Computed values

Calculations on Sc2STe2 in No. 166 ((0001) in-plane biaxial strain of +1.6%) with r2SCAN+rVV10 yield an average volume per atom of 27 Å^3/atom.

Calculations on CaCdNb4O12 in C2/m (-1.5% uniaxial strain along [010]) with HSE06 yield an average volume per atom of 13 Å^3/atom.